At the HSE06 on r2SCAN geometries level, an O atom (bonded to 1 In and 2 Ga; 3.54 Å from the defect) at an O vacancy (charge +2; the missing O was bonded to 2 Ga and 1 Zn; nearest metals Ga at 1.8 Å, Ga at 2.0 Å, Zn at 2.3 Å, Zn at 3.0 Å and Zn at 3.7 Å) in amorphous InGaZnO4 of low density (5.24 g/cm³) (remark: such values missed their lab check; a learned potential made the glass; includes a lasting rearrangement of the glass) shows a ¹⁷O quadrupole coupling constant (C_Q) of 5.66 MHz.